DFT results

NbIrBa₂O₆ [Fm3̄m] was studied in r²SCAN, where its energy separation between the two highest valence bands equals 0.00 eV.
C15H18BrNO3 [P21] was studied in r2SCAN+rVV10, where its energy separation between the two highest valence bands equals 0.09 eV.
Li₆TeS₂ [I4/mmm] was studied in r²SCAN, where its energy separation between the two highest valence bands equals 0.90 eV.
Er₂Na₃SbTe₆ [C2/m] was studied in r2SCAN+rVV10, where its energy separation between the two highest valence bands equals 0.17 eV.
Within r²SCAN, CeLi₂S₃ [C2/m] is found to have an energy separation between the two highest valence bands of 0.00 eV.
Within r²SCAN, RbGa(HPO3)2 [P63mc] is found to have an energy separation between the two highest valence bands of 0.00 eV.
Within r2SCAN+rVV10, C2H7N [P21/c] is found to have an energy separation between the two highest valence bands of 0.00 eV.
Within r²SCAN, KTlZnF6 [P-31c] is found to have an energy separation between the two highest valence bands of 0.00 eV.
Within r2SCAN+rVV10, ZrCuRbSe₃ [P2₁/m] is found to have an energy separation between the two highest valence bands of 0.27 eV.
ZnMgRb₂F₆ [Fm3̄m] was studied in r²SCAN, where its energy separation between the two highest valence bands equals 0.00 eV.
Within r²SCAN, o-zirconium(IV) nitride is found to have an energy separation between the two highest valence bands of 0.17 eV.
Within r2SCAN+rVV10, AuCs₂HI₆ [I4/mmm] is found to have an energy separation between the two highest valence bands of 0.00 eV.
SbP₂O₆F [C2/c] was studied in r²SCAN, where its energy separation between the two highest valence bands equals 0.00 eV.
Within r²SCAN, BeCuP [P4/nmm] is found to have an energy separation between the two highest valence bands of 0.00 eV.
C22H26O4 [P-1] was studied in r2SCAN+rVV10, where its energy separation between the two highest valence bands equals 0.04 eV.
Within r2SCAN+rVV10, PtF₄ (platinum tetrafluoride) [P2/c] is found to have an energy separation between the two highest valence bands of 0.00 eV.